DFT results

[HSE06 + SOC] ThNF [R-3m, rhombohedral], electrons as charge carriers: 600 K Seebeck coefficient when doped to 1e+18 carriers per cubic centimeter = -687 μV K⁻¹, 600 K Seebeck coefficient when doped to 1e+19 carriers per cubic centimeter = -489 μV K⁻¹, 600 K Seebeck coefficient when doped to 1e+20 carriers per cubic centimeter = -291 μV K⁻¹, 600 K Seebeck coefficient when doped to 1e+21 carriers per cubic centimeter = -100 μV K⁻¹
[r²SCAN + SOC] CuHg2BSe4 [I-4, tetragonal], electrons as charge carriers (remark: The undoped crystal's own electrons and holes change the coefficient by 10 μV/K or more up to 10¹⁸ per cm³ at 300 K, up to 10¹⁸ at 600 K and up to 10¹⁹ at 900 K, and the second set's often at heavier doping and lower temperature too. Those values hang on the gap, and on giving electrons and holes the same relaxation time. r2SCAN usually makes a gap too narrow): 600 K Seebeck coefficient when doped to 1e+18 carriers per cubic centimeter = -85 μV K⁻¹, 600 K Seebeck coefficient when doped to 1e+19 carriers per cubic centimeter = -96 μV K⁻¹